At the DFT (r2SCAN) level, monoclinic AgPdSe4 (No. 10) shows a visible light transmission (VLT) through a 10 nm film of 28 %. At the r2SCAN+U shifted to the HSE06 gap level, triclinic FMgMn5O9 (No. 1) shows a lowest photon energy with direct absorption coefficient α_dir ≥ 10 μm⁻¹ of 4.05 eV. According to DFT (r2SCAN), tetragonal MgO6OsSr2 (No. 87) has a spin-wave stiffness coefficient of 168 meV Å² and an exchange stiffness of 1.1 pJ/m. According to r2SCAN+rVV10, monoclinic MgPaRb2S4 (No. 10) has a principal component of the electric field gradient at the magnesium site of -0.35 ×10²¹ V/m², an electric field gradient asymmetry η at the magnesium nucleus of 0.65, a magnitude of the Mg quadrupole coupling constant of 1.68 MHz and a Mg NQR frequency ν_NQR (highest line) of 0.471 MHz.